Simulation summary

YKTe2 (space group R-3m) by r²SCAN-L → calculated Eg 1.6 eV
VZrHfN2 (space group R3m), on the lattice of HfZrNbN2 by HSEsol → calculated Eg 0.0 eV